DFT results

α-cristobalite SiO₂(101) at a coverage of 4.9 NH₂ nm⁻², band of the rock of NH2 bonded to Si (mixed with the motion of the slab's own bonds; 7 modes per cell) at the reacting site before the step N-H* + HfCl4 → N-HfCl3* + HCl, 1.6 nm² per periodic cell / rev-vdW-DF2 (remark: such values missed their lab check in r2SCAN+rVV10; one of several forms of this termination) / intensity-weighted band center in the harmonic approximation: 907 cm-1
bixbyite In₂O₃, substitutional Al impurity at the In site adjacent to a substitutional N impurity at the O site, charge 0, C1 symmetry, local vibrational mode: the 2nd highest of 3, in a phonon gap / RPBE at r2SCAN's lattice (remark: its lab check passed, but had no case like this) / harmonic vibrational frequency: 277 cm-1
a-HfO₂ with 6.7 surface OH sites per nm², band of the O-H stretch of hydrogen-bonded OH bonded to two Hf (the lower in wavenumber of 2 such; one mode per cell) at the reacting site after the step O-HfCl3* + H2O → O-HfCl2(OH)* + HCl (earlier: HfCl4 binds at O-H and loses Cl as HCl), 1.2 nm² per periodic cell / r2SCAN+rVV10 (remark: such values missed their lab check in r2SCAN+rVV10; one small patch, and a learned potential made the glass; the product may have lower forms) / harmonic frequency: 2587 cm-1 / harmonic wavenumber with deuterium substituted for hydrogen: 1890 cm-1
4H-SiC, C-on-Si antisite defect adjacent to a substitutional Ga impurity at the Si site, 4H polytype, charge 0, Cs symmetry, local vibrational mode: the highest of 3, mostly of atoms other than the defect's C, in a phonon gap / HSE06 at r2SCAN's lattice (remark: its lab check passed, but had no case like this) / harmonic vibrational frequency: 730 cm-1
β-Si₃N₄(0001) with 6.0 NH₂/nm² and 6.0 NH/nm², band of the free N-H stretch of hydrogen-bonded NH2 bonded to Hf and Si (one mode per cell) at the reacting site before the step N-HfCl2(NH2)* + NH3 → N-HfCl(NH2)2* + HCl (earlier: HfCl4 binds at N-H and loses Cl as HCl, then NH3 replaces the grafted group's Cl with NH2, releasing HCl), 1.5 nm² per periodic cell / r2SCAN+rVV10 (remark: such values missed their lab check in r2SCAN+rVV10) / harmonic frequency: 3447 cm-1 / harmonic wavenumber with deuterium substituted for hydrogen: 2523 cm-1
Ru(0001) with a (2×2) O adlayer at quarter-monolayer coverage in hcp hollows, band of the antisymmetric C-H stretch of CH3 bonded to O (2 modes per cell) at the reacting site after the step MeOH → OMe* + H* (MeOH dissociates at a bond to H), 1.0 nm² per periodic cell / rev-vdW-DF2 (remark: such values missed their lab check in r2SCAN+rVV10; the product may have lower forms) / intensity-weighted band center in the harmonic approximation: 3018 cm-1
pristine Rh(111) slab, band of the in-plane vibration of H bonded to three Rh (the lower in wavenumber of 2 such; one mode per cell) at the reacting site after the step SiH2Cl* → SiH2* + Cl* (earlier: SiH2Cl2 dissociates at its bond to Cl), 1.0 nm² per periodic cell / DFT (PBEsol) (remark: such values missed their lab check in r2SCAN+rVV10; the product may have lower forms) / harmonic frequency: 607 cm-1